First-principles data

formula, symmetry, case, functional, result
ScSb2Se2S2Br, C2/m, -1% uniaxial strain along [010], r2SCAN+D3(BJ), length of lattice vector a 12.61 Å; b 3.766 Å; lattice parameter c 9.468 Å; volumetric mass density 4.909 g/cm3; average nearest-neighbor distance 2.685 Å; min. Se–1NN distance 2.670 Å
Ta2SiB, No. 194, -, DFT-PBEsol, E_f -0.59 eV per atom
AuIrSr2C, No. 123, -, MACE-MPA-0 (machine-learned potential), lowest ω_opt(Γ) (< 0 if imaginary) 28.74 1/cm
Cu2CdSiS2Se2, Fmm2, at 0.5 GPa, PBEsol+D3, volume per atom 20.0 Å³/atom